Computed values

At the r2SCAN+D3(BJ)-ATM level, Cs2Rb2BeAsP (R3m) (+2.25% biaxial strain in the (0001) plane, other dimensions held) (remark: doubtful) shows a mean electronic relative permittivity of 4.333 and a long-wavelength refractive index (mean over directions) of 2.082.
At the r2SCAN+D3(BJ)-ATM level, LuGaAl₂S₆ (lutetium gallium aluminum sulfide) (#160) shows a mean electronic relative permittivity of 5.278 and a long-wavelength refractive index (mean over directions) of 2.297.
At the r2SCAN+D3(BJ) level, Mg₂CdZnSe₄ (magnesium cadmium zinc selenide) (#115) (+1% equibiaxial strain in (110)) shows a mean electronic relative permittivity of 5.215 and a long-wavelength refractive index (mean over directions) of 2.284.
According to DFT (PBEsol), AuAlSSe (I212121) (remark: doubtful) has a mean electronic relative permittivity of 9.085 and a long-wavelength refractive index (mean over directions) of 3.014.
According to DFT (PBEsol), AgBS₂ (#122) has a mean electronic relative permittivity of 8.086, a long-wavelength refractive index (mean over directions) of 2.844 and a birefringence (extraordinary less ordinary index) of -0.133.
At the DFT (PBEsol) level, Be₂SrAs₂ (beryllium strontium arsenide) (#164) (remark: doubtful) shows a mean electronic relative permittivity of 10.78 and a long-wavelength refractive index (mean over directions) of 3.283.
According to DFT (r2SCAN), Br₂Cs₃FHRb (#6) has a mean electronic relative permittivity of 2.534 and a long-wavelength refractive index (mean over directions) of 1.592.
At the DFT (PBEsol) level, Na₃LiSr₂O₄ (sodium lithium strontium oxide) (#8) shows a mean electronic relative permittivity of 3.427 and a long-wavelength refractive index (mean over directions) of 1.851.
At the DFT (PBEsol) level, AuCuI₄RbTl (#5) shows a mean electronic relative permittivity of 5.269 and a long-wavelength refractive index (mean over directions) of 2.296.
According to DFT (PBEsol), ZrTiPt₂Si₂ (zirconium titanium platinum silicide) (#115) (remark: doubtful) has a mean electronic relative permittivity of 17.26 and a long-wavelength refractive index (mean over directions) of 4.155.
At the r2SCAN+D3(BJ) level, Cd₂Sn₃O₈ (cadmium tin oxide) (#12) (3 GPa) shows a mean electronic relative permittivity of 3.955 and a long-wavelength refractive index (mean over directions) of 1.989.
According to AK13, CaMg₂Se₃ (calcium magnesium selenide) (#164) has a mean electronic relative permittivity of 4.973, a long-wavelength refractive index (mean over directions) of 2.230 and a birefringence (extraordinary less ordinary index) of 0.011.
According to DFT (r2SCAN), Mg₃Zn₂Se₅ (magnesium zinc selenide) (#119) has a mean electronic relative permittivity of 4.997, a long-wavelength refractive index (mean over directions) of 2.235 and a birefringence (extraordinary less ordinary index) of -0.042.
According to DFT (PBEsol), CsYSnCl6 (P312) (-2.25% biaxial strain in the (0001) plane) has a mean electronic relative permittivity of 2.930, a long-wavelength refractive index (mean over directions) of 1.712 and a birefringence (extraordinary less ordinary index) of -0.167.
According to DFT (r2SCAN), Hg2SiS4 (I-4) has a mean electronic relative permittivity of 6.757 and a long-wavelength refractive index (mean over directions) of 2.599.
At the DFT (PBEsol) level, Sr₃Al₂As₄ (strontium aluminum arsenide) (#15) (-0.75% equibiaxial strain in (100)) (remark: doubtful) shows a mean electronic relative permittivity of 9.642 and a long-wavelength refractive index (mean over directions) of 3.105.
According to AK13, AgClSSr (#129) (uniaxial strain ε = +1.2% along [001]) has a mean electronic relative permittivity of 4.383 and a long-wavelength refractive index (mean over directions) of 2.094.
According to DFT (PBEsol), Mg2AlGaAs2O2 (Pc) (remark: doubtful) has a mean electronic relative permittivity of 8.249 and a long-wavelength refractive index (mean over directions) of 2.872.
At the DFT (PBEsol) level, BaY₂O₄ (barium yttrium oxide) (#227) shows a mean electronic relative permittivity of 3.986, a long-wavelength refractive index (mean over directions) of 1.996 and a birefringence (extraordinary less ordinary index) of 0.000.
At the DFT (PBEsol) level, LiRhS₂ (lithium rhodium sulfide) (#166) (remark: doubtful) shows a mean electronic relative permittivity of 13.24 and a long-wavelength refractive index (mean over directions) of 3.639.
According to HLE16, LiMgP (P63mc) has a mean electronic relative permittivity of 6.204, a long-wavelength refractive index (mean over directions) of 2.491 and a birefringence (extraordinary less ordinary index) of 0.039.
At the DFT (r2SCAN) level, NaAuF2 (R-3m) shows a mean electronic relative permittivity of 3.853 and a long-wavelength refractive index (mean over directions) of 1.963.
In the lab, unstrained ZnTe (cubic, F-43m) shows a refractive index of 2.7 (at 10600 nm). In the lab, unstrained ZnTe (sphalerite, F-43m) shows an electronic permittivity of 7.28. According to PBEsol+U, ZnTe (zinc telluride) (strained +1.5% in shear between [001] and [110]) (remark: doubtful) has a mean electronic relative permittivity of 8.852 and a long-wavelength refractive index (mean over directions) of 2.975.
At the DFT (PBEsol) level, AlB₂N₂P (#119) (remark: doubtful) shows a mean electronic relative permittivity of 7.509 and a long-wavelength refractive index (mean over directions) of 2.740.